At the r2SCAN with HSE06 band edges level, O vacancy in Sr2Pt(OH)8 (space group P21/c) (site 4e at 0.44 0.73 0.47, in the growth that favours it most) (remark: further charges may be stable) shows a formation energy ΔE_f with the Fermi level at the center of the bandgap of 2.55 eV.